DFT results

rutile TiO2 in P42/mnm, Mo on Ti's site, charge +2, atom: Ti with 6 O at 1.87 to 2.12 Å, 3.6 Å from the defect by PBEsol ΔSCF on r2SCAN geometries (remark: such values missed their lab check, which had only other elements) → core-level Ti 2p binding-energy shift (relative to the perfect crystal) -0.08 eV
an intermediate of the gas-phase oxidative addition Ru(Me-amd)2(CO) + HI → RuH(Me-amd)2I(CO), singlet, with both the old and the new bonds; Me-amd: N,N'-dimethylacetamidinate by ωB97M-V//ωB97X-D3(BJ) (remark: not checked against measurements) → enthalpy at 298 K relative to the separated reactants -79.7 kJ/mol
protonolysis reaction Zr(CH<sub>3</sub>O)<sub>2</sub>Cl<sub>2</sub>(g) + CH<sub>3</sub>OH(g) → Zr(CH<sub>3</sub>O)<sub>3</sub>Cl(g) + HCl(g) by ωB97X-D3(BJ) → Zr-O distance (new bond in the first product) 1.91 Å, Zr-O Mayer bond order (new bond in the first product) 0.92, Hirshfeld charge on the Zr in the first product 0.81 e, H-Cl distance (new bond in the second product) 1.28 Å, H-Cl Mayer bond order (new bond in the second product) 0.99
amorphous Ga-Zn oxide (Ga:Zn = 1:5), O atom (neighbours Zn at 1.97 Å (which has 4 O), Zn at 1.97 Å (5 O), Zn at 1.98 Å (4 O), Zn at 2.05 Å (5 O); 2.53 Å from the defect) at interstitial H (charge -1; as H on metal; nearest metals Zn at 1.6 Å, Zn at 1.7 Å, Zn at 2.7 Å, Zn at 2.9 Å and Zn at 3.0 Å) by LAK ΔSCF on r2SCAN geometries (remark: not checked against measurements; a learned potential made the glass; usually not the lowest form at this charge; includes a lasting rearrangement of the glass; without the cell's charged background, about 0.2 eV higher per unit of positive charge) → core-level O 1s binding-energy shift (relative to its element's mean in the defect-free film) -1.01 eV